Calculated properties

Compound; Space group; System; Method; Remark; Result
Te3W4; R-3m, no. 166; -; rev-vdW-DF2; -; density of states within about 0.4 eV of the Fermi level 0.754 states/eV per atom
Cu3Ni4; I4/mmm, no. 139; -; DFT (r2SCAN); -; formation energy 0.04 eV per atom
Zr4Pt2NiPd; P1; P1 order with 67% unlike pairs; DFT (LDA); doubtful: it includes the strain energy of another functional's geometry; energy relative to the Pm order -2.194 meV/atom
Ca4ClS2Sb; I4/mmm, no. 139; -; hybrid DFT (HSE06); -; formation energy -1.90 eV per atom